Simulation summary

Task: estimate the DFT-r2SCAN result for Zr₂ZnB₂ in Cmmm.
Answer: elastic constant C11 388 GPa, elastic constant C12 87.2 GPa, elastic constant C13 86.6 GPa, elastic constant C22 197 GPa, elastic constant C23 117 GPa and elastic constant C33 289 GPa

Task: estimate the DFT-r2SCAN result for Ti₂Rh₂In₃ in R-3m.
Answer: elastic constant C11 195 GPa, elastic constant C12 102 GPa, elastic constant C13 74.9 GPa, elastic constant C33 200 GPa, elastic constant C44 31.8 GPa and elastic constant C14 -10.1 GPa

Q: What does r²SCAN+U give for Ga2V2O7 in C2/c?
A: The elastic constant C44 is 42.1 GPa, the elastic constant C55 is 57.2 GPa, the elastic constant C66 is 66.3 GPa, the elastic constant C15 is 22.9 GPa, the elastic constant C25 is 14.6 GPa and the elastic constant C35 is -4.1 GPa.

Task: estimate the DFT-r2SCAN result for Y₂PdAl₃ in P6₃/mmc.
Answer: elastic constant C11 178 GPa, elastic constant C12 53.2 GPa, elastic constant C13 53.4 GPa, elastic constant C33 180 GPa and elastic constant C44 58.7 GPa

Q: What does DFT-r2SCAN give for Mg₈CuAu₂ in C2/m?
A: The elastic constant C44 is 42.8 GPa, the elastic constant C55 is 18.7 GPa, the elastic constant C66 is 30.2 GPa, the elastic constant C15 is -5.1 GPa, the elastic constant C25 is 0.1 GPa and the elastic constant C35 is 5.5 GPa.

Q: What does r²SCAN+rVV10 give for Ti₂Se₉ in P-1?
A: The elastic constant C24 is 7.8 GPa, the elastic constant C25 is 5.4 GPa, the elastic constant C26 is 5.3 GPa, the elastic constant C34 is 9.6 GPa, the elastic constant C35 is 8.3 GPa and the elastic constant C36 is 5.8 GPa.

Q: What does DFT-r2SCAN give for monoclinic AgSCN?
A: The elastic constant C44 is 10.5 GPa, the elastic constant C55 is 14.0 GPa, the elastic constant C66 is 15.5 GPa, the elastic constant C15 is 12.8 GPa, the elastic constant C25 is 9.1 GPa and the elastic constant C35 is 7.3 GPa.

Q: What does DFT-r2SCAN give for Rh₂Pt₂Cu in C2/m?
A: The elastic constant C11 is 383 GPa, the elastic constant C12 is 204 GPa, the elastic constant C13 is 174 GPa, the elastic constant C22 is 348 GPa, the elastic constant C23 is 214 GPa and the elastic constant C33 is 364 GPa.

Task: estimate the DFT-r2SCAN result for Na₃MoO₄F in Pnma.
Answer: elastic constant C11 47.4 GPa, elastic constant C12 20.2 GPa, elastic constant C13 24.8 GPa, elastic constant C22 80.5 GPa, elastic constant C23 31.1 GPa and elastic constant C33 85.2 GPa

Task: estimate the DFT-r2SCAN result for Ti₄AlGe₇ in I-4m2.
Answer: elastic constant C11 246 GPa, elastic constant C12 91.2 GPa, elastic constant C13 54.5 GPa, elastic constant C33 195 GPa, elastic constant C44 84.1 GPa and elastic constant C66 117 GPa

Task: estimate the r²SCAN+rVV10 result for NaSCN·2H₂O in P-1.
Answer: elastic constant C45 0.9 GPa, elastic constant C46 0.9 GPa and elastic constant C56 0.7 GPa

Q: What does DFT-r2SCAN give for MgCuAgAl in F-43m?
A: The elastic constant C11 is 125 GPa, the elastic constant C12 is 84.8 GPa and the elastic constant C44 is 70.2 GPa.

Task: estimate the DFT-r2SCAN result for Ba₃InAlSi₂ in Imm2.
Answer: elastic constant C11 88.7 GPa, elastic constant C12 15.2 GPa, elastic constant C13 19.3 GPa, elastic constant C22 63.1 GPa, elastic constant C23 22.9 GPa and elastic constant C33 65.0 GPa

Q: What does DFT-r2SCAN give for Mg₂VPd₉ in P4/mmm?
A: The elastic constant C11 is 194 GPa, the elastic constant C12 is 140 GPa, the elastic constant C13 is 134 GPa, the elastic constant C33 is 192 GPa, the elastic constant C44 is 81.7 GPa and the elastic constant C66 is 88.1 GPa.

Q: What does r²SCAN+rVV10 give for La₄PNTe₂ in P2/m?
A: The elastic constant C44 is 54.7 GPa, the elastic constant C55 is 53.6 GPa, the elastic constant C66 is 39.1 GPa, the elastic constant C15 is -19.7 GPa, the elastic constant C25 is 19.1 GPa and the elastic constant C35 is -0.7 GPa.

Q: What does DFT-r2SCAN give for VW₃B₄ in Pmm2?
A: The elastic constant C44 is 246 GPa, the elastic constant C55 is 221 GPa and the elastic constant C66 is 278 GPa.

Q: What does r²SCAN+rVV10 give for C₁₈H₁₀Cd₂N₄O₁₂ in C2/m (remark: elastically unstable)?
A: The elastic constant C46 is 1.0 GPa.

Task: estimate the DFT-r2SCAN result for SrAg₂TiF₈ in P2/m.
Answer: elastic constant C11 59.0 GPa, elastic constant C12 39.4 GPa, elastic constant C13 23.3 GPa, elastic constant C22 108 GPa, elastic constant C23 39.5 GPa and elastic constant C33 70.4 GPa

Q: What does DFT-r2SCAN give for Ba₂YReO₆ in Fm-3m?
A: The elastic constant C11 is 259 GPa, the elastic constant C12 is 101 GPa and the elastic constant C44 is 61.7 GPa.

Q: What does DFT-r2SCAN give for RbSb(AsO₄)₂ in P-3?
A: The elastic constant C15 is 0.8 GPa.

Task: estimate the DFT-r2SCAN result for IrPdSi₂ in Pmc2₁.
Answer: elastic constant C44 112 GPa, elastic constant C55 94.4 GPa and elastic constant C66 111 GPa

Q: What does DFT-r2SCAN give for Ba₂Pt₆InGe in C2/m?
A: The elastic constant C46 is -5.9 GPa.

Task: estimate the r²SCAN+U result for Ni2Pd3O8 in C2/m.
Answer: elastic constant C11 175 GPa, elastic constant C12 85.3 GPa, elastic constant C13 120 GPa, elastic constant C22 311 GPa, elastic constant C23 115 GPa and elastic constant C33 289 GPa

Q: What does DFT-r2SCAN give for AgAlS₂ in Pna2₁?
A: The elastic constant C11 is 91.8 GPa, the elastic constant C12 is 55.6 GPa, the elastic constant C13 is 50.1 GPa, the elastic constant C22 is 96.0 GPa, the elastic constant C23 is 53.2 GPa and the elastic constant C33 is 119 GPa.

Q: What does DFT-r2SCAN give for Fe₂Rh₃Al in Cmmm?
A: The elastic constant C44 is 118 GPa, the elastic constant C55 is 115 GPa and the elastic constant C66 is 74.9 GPa.

Q: What does DFT-r2SCAN give for Ba₂(OH)₂BrCl in P3m1?
A: The elastic constant C11 is 53.6 GPa, the elastic constant C12 is 26.5 GPa, the elastic constant C13 is 17.0 GPa, the elastic constant C33 is 55.3 GPa, the elastic constant C44 is 6.3 GPa and the elastic constant C14 is 0.3 GPa.

Task: estimate the r²SCAN+U result for BaNi(SO4)2 in C2/m.
Answer: elastic constant C44 35.2 GPa, elastic constant C55 27.1 GPa, elastic constant C66 32.8 GPa, elastic constant C15 -15.5 GPa, elastic constant C25 -4.8 GPa and elastic constant C35 -7.5 GPa

Task: estimate the DFT-r2SCAN result for DyCuS₂ in Pnma.
Answer: elastic constant C11 114 GPa, elastic constant C12 47.7 GPa, elastic constant C13 64.2 GPa, elastic constant C22 138 GPa, elastic constant C23 50.0 GPa and elastic constant C33 137 GPa

Task: estimate the DFT-r2SCAN result for Ba₂Y₂O₅ in C2/m.
Answer: elastic constant C46 11.0 GPa

Q: What does DFT-r2SCAN give for RhPdAuSn in Pmmm?
A: The elastic constant C44 is 59.5 GPa, the elastic constant C55 is 74.5 GPa and the elastic constant C66 is 83.4 GPa.

Q: What does DFT-r2SCAN give for ZnMn₃N₂ in P6₃/mmc?
A: The elastic constant C11 is 241 GPa, the elastic constant C12 is 60.6 GPa, the elastic constant C13 is 56.2 GPa, the elastic constant C33 is 236 GPa and the elastic constant C44 is 87.1 GPa.

Q: What does DFT-r2SCAN give for Rh₃Ir₇ in C2/m?
A: The elastic constant C46 is 1.2 GPa.